DFT results

* V3WO8 (P1): HSE03 net spin moment 0.42 μB per atom
* Sc3CoC4 (Immm), -3% uniaxial strain along [100], other dimensions held: SCAN theoretical E_gap 0.00 eV; vs lab value: unstrained Sc3CoC4 (Immm): band gap 0 eV (a metal, no gap)
* MoRu (P-6m2): DFT-PBEsol ρ 11.45 g/cm³, average distance from each atom to its closest neighbor 2.709 angstrom, cell parameter a 2.739 angstrom, cell length c 4.399 angstrom, shortest Ru nearest-neighbor distance 2.709 angstrom
* Mg4As2S (P-6m2): PET-OMat-S (machine-learned potential) formation energy from the elements -0.66 eV per atom
* SnGeO4 (Cmmm): PBEsol+D3(BJ) lowest zone-center optical phonon frequency (negative if imaginary) 37.26 cm⁻¹
* ZnCdSeTe (P3m1), (11-20)-plane biaxial strain: +2%, cell clamped out of plane: DFT-PBEsol theoretical E_gap 0.00 eV
* MgZnGe2O6 (R3): DFT-PBE theoretical smallest direct gap 3.159 eV
* CsCl-type cesium hydride (Pm-3m), [110], [001] shear strain component = +0.75%: DFT (LDA) theoretical E_gap 2.46 eV; vs lab value: CsH (Fm-3m): band gap 4.4 eV (at zero pressure)
* AlGaSbAs (Cm): PBE0 theoretical smallest direct gap 1.250 eV
* indium monoselenide (Pnnm), constrained to the InS lattice: DFT-PBE average distance from each atom to its closest neighbor 2.628 angstrom, mean distance d_avg of the 3 nearest atoms from the Se site 2.667 angstrom
* ordered Cs0.5Li0.5Te (P6_3/mmc), at 1.5 gigapascals: DFT-PBEsol average volume per atom 35.5 Å3/atom
* ZrTiS3Se (P3m1), under uniaxial strain of +2% in the [11-20] direction: rev-vdW-DF2 electronic DOS in a window of about ±0.2 eV centered on the Fermi energy 0.197 states/eV per atom, energy relative to the unstrained structure 2.805 meV/atom, uniaxial stress (+ tensile, − compressive) 2.201 GPa
* TaMoPt4Si6 (Pm), +1.6% uniaxial strain along [001]: DFT-PBE electronic DOS in a window of about ±0.4 eV centered on the Fermi energy 0.242 states/eV per atom, energy relative to the unstrained structure 2.877 meV/atom, uniaxial stress (+ tensile, − compressive) 3.705 GPa
* SiCO4 (C2): DFT (LDA) average volume per atom 12.3 Å3/atom
* TiTaW2 (P-3m1), under uniaxial strain of +2% in the [11-20] direction: EAM (force field) average volume per atom 16.9 Å3/atom
* FeNiB (Fmmm), (010) plane strained biaxially by -3%: WC electronic DOS in a window of about ±0.2 eV centered on the Fermi energy 0.841 states/eV per atom, degree of spin polarisation around EF -9.40 %, highest spin magnetic moment among all atomic sites 1.618 μB
* PtNi3Cu2Al4 (P3m1): EAM (force field) average volume per atom 14.8 Å3/atom
* InGaAl2P4 (P3m1): DFT-PBEsol lowest zone-center optical phonon frequency (negative if imaginary) 53.38 cm⁻¹
* cadmium telluride (P3m1): r2SCAN+rVV10 (remark: doubtful: it includes the strain energy of another functional's geometry) ΔE relative to the WZ phase 321.8 meV/atom
* ScTaB4 (Pmmm): PW91 theoretical E_gap 0.00 eV
* Ag2In2IClBr2 (P4mm): DFT-PBEsol lowest zone-center optical phonon frequency (negative if imaginary) 12.36 cm⁻¹
* TiPt3Si3Ge (Pm): PET-MAD-S 1.6 (machine-learned potential) K0 146 GPa
* InSbTe3, freestanding sheet, constrained to the BiSbTe3 lattice: RPBE WF 5.04 eV
* BiSbSe3 (Cm): PBE+D3(BJ) mean radius of the first coordination shell around the selenium site 2.900 angstrom
* HfSiC2 (P3m1): SevenNet-0 (machine-learned potential) average volume per atom 13.0 Å3/atom
* Pb2ZrHfO6 (R3m), under uniaxial strain of +1.6% in the [0001] direction: DFT (r2SCAN) (remark: doubtful) distance from lead to the closest atom in its first coordination shell 2.434 angstrom, distance from lead to the furthest atom in its first coordination sphere 2.445 angstrom
* hexagonal sodium antimonide (P6_3/mmc), (0001) plane strained biaxially by -1.5%: DFT-PBEsol lowest zone-center optical phonon frequency (negative if imaginary) 45.63 cm⁻¹
* TiTaNb5N7 (Cm): MACE-MPA-0 (machine-learned potential) formation energy from the elements -1.08 eV per atom
* BaSrZrSnO6 (F-43m), (001) plane strained biaxially by +2%: hybrid DFT (HSE06) theoretical smallest direct gap 6.129 eV
* BiSbSe2Te (P2/m): r2SCAN+D3(BJ) average volume per atom 29.8 Å3/atom
* Mg2Cd2Zn3Se7 (R3m): SevenNet-0+D3(BJ) (machine-learned potential) lowest zone-center optical phonon frequency (negative if imaginary) 20.67 cm⁻¹
* PbZnTe2 (P-4m2): PBEsol+U lowest zone-center optical phonon frequency (negative if imaginary) 33.69 cm⁻¹, average ε∞ 10.67, mean long-wavelength refractive index 3.267